Calculated properties

Calculations on Cu₉Li₆O₃₂P₈ (space group P1̄, no. 2) with r2SCAN+U yield a mass density of 3.91 g/cm3 and an E_hull (compound itself excluded from the hull) of 10 meV per atom.